First-principles data

formula; space group; method; remark; energy of mixing from Ag4Sb4Se7S and Na4Sb4Se7S in the R3m structure [meV/atom]
Na2Ag2Sb4Se7S; Cm; r2SCAN+D3(BJ); doubtful: it includes the strain energy of another functional's geometry; 7.112